Calculated properties

Compound; Symmetry; Case; Functional; Remark; Result
amorphous InGaZnO4 cooled from the melt at 270 K/ps; -; "In atom (bonded to 5 O; 3.46 Å from the defect) at interstitial H (charge +1; as a hydroxyl; nearest metals Zn at 2.6 Å, Zn at 2.6 Å, Zn at 2.7 Å, In at 2.9 Å and Ga at 3.1 Å)"; r2SCAN; "such values missed their lab check, which had only other elements; a learned potential made the glass"; "¹¹⁵In NMR quadrupolar coupling parameter C_Q 239 MHz; EFG tensor asymmetry 0.86"
substitutional N at the O site in a-InGaZnO with In:Ga:Zn = 3:1:1; -; In–O bond distances of 2.03, 2.06 and 2.09 Å at this oxygen site before the defect is introduced; DD-PBE0; "a learned potential made the glass; not checked against measurements, and a related check on crystals missed; one site in one model"; "(1-/1+) transition level below the conduction band 0.51 eV; (1-/1+) transition level above the valence band 2.39 eV"
dried a-SiO2 slab with a free OH coverage of 1.4 nm⁻² and strained Si exposed at the surface; -; "surface O atom (bonded to Si, and to Si of the adsorbate; 0.8 Å below the adsorbate-free surface's top heavy atom) beside reacted SiCl4 (split into Cl3Si (on O) and Cl (on Si)), areal coverage of 0.69 per square nanometer"; PBEsol ΔSCF on r²SCAN+rVV10 geometries; "its lab check passed, but had no case like this; one small patch, and a learned potential made the glass; the surface is metastable, as it has a lower form; other products may be lower"; "O 1s core-electron binding energy (CEBE) from the adsorbate-free substrate's vacuum level on a scale anchored to one measured line 538.32 eV; E_B(O 1s) − E_B(substrate O 1s) 0.14 eV"
Ti2AlN; P6_3/mmc, hexagonal; H bound to the Ti vacancy, H with 1 Al and 2 Ti neighbors; r2SCAN; -; "lowest of the three local vibrational mode energies of H (host atoms fixed) 112 meV; H vibrational energy ħω (middle of three modes, frozen host lattice) 159 meV; energy of the highest of the three local vibrational modes of H in a frozen host lattice 186 meV"
Pt(PF3)4 adsorbed on Si-terminated PtSi(011) (axes b < a < c); -; -; RPBE//rev-vdW-DF2; the same calculation in rev-vdW-DF2 missed its lab check; "binding energy to the surface (negative if bound) 0.27 eV; formation energy relative to Pt(s), HF(g), PH3(g) and H2(g) -5.29 eV"
polar o-phase (Pca21) Hf0.5Zr0.5O2 (111) layer between two grounded Pd (111) contacts; -; idealized single-domain stack with sharp interfaces, ordered alloy film of 6 cation planes, its in-plane lattice imposed on cubic close-packed Pd, polarization taken as the change from cubic fluorite; r²SCAN+rVV10; "this method missed its lab check; includes any change in the interface's bonding"; "n-type Schottky barrier for P away from the electrode relative to P toward it 0.17 eV; electron barrier change ΔΦ_n upon switching, scaled to the thick-film limit (polarization away from the electrode minus toward it) 0.19 eV; λ_eff of the electrode/film interface 0.026 Å"
layered hexagonal (held flat) GaN with Sc on 20.8% of the cation sites; -; stress-free, one quasi-random Ga38Sc10N48 cell; LDA; the same calculation in HSE06 missed its lab check; calculated electronic band gap (counting any defect levels) 1.75 eV
Cl⁻ + Hf(OH)3⁺ ion-pair channel of gas-phase HfCl(OH)3 under electron impact; -; -; r²SCAN-D4//ωB97X-D3(BJ); not checked against measurements; reaction threshold energy from thermochemistry at 0 K 8.25 eV